Computed values

Within PBEsol, Lu10CuAu (I4/mmm) is found to have a formation energy of -0.14 eV per atom.
Within r2SCAN, CsRb2Au3P2 (R-3m) is found to have a formation energy of -0.61 eV per atom.
Sc2ZrN2 (R-3m) was studied in LDA, where its formation energy equals -1.86 eV per atom.
Ta2PtCu3 (R-3m) was studied in RPA@r2SCAN, where its formation energy equals -0.05 eV per atom.